{"formula": "Au3Mg2Cu2", "sg": "No. 107", "xc": "r2SCAN+SOC", "remark": "doubtful: it includes the strain energy of another functional's geometry", "energy of mixing from Au3Mg4 and Au3Cu4 in the I4/mmm structure [meV/atom]": -25.31}
{"formula": "Y2AgCu4Ga3", "sg": "No. 115", "case": "neutral vacant yttrium site, 30-atom cell, from the pure elements", "xc": "GGA-PBEsol", "formation energy [eV]": 4.06}
{"formula": "Li2PtAl", "sg": "No. 216", "case": "(110) surface, 12.7 Å film", "xc": "HSE", "work function [eV]": 3.88}
{"formula": "Pb4SnSe4Te", "sg": "R-3m", "xc": "PET-MAD-S 1.6 (machine-learned potential)", "remark": "without LO-TO splitting", "highest zone-center phonon frequency [cm-1]": 158}